PBEsol on HSE06 geometries run on GaN (gallium nitride), vacancy-germanium pair (V_Ga–Ge_Ga), charge -1, spin 1/2, about Cs symmetry, nucleus: Ga with 4 N at 1.92 to 1.97 Å, 1.92 Å from the atom with the most spin (remark: the isotropic part lacks core polarization) finished: isotropic hyperfine parameter a(⁶⁹Ga) = -71.9 MHz, dipolar hyperfine coupling T(⁶⁹Ga) (A∥ = A_iso + 2T) = 1.11 MHz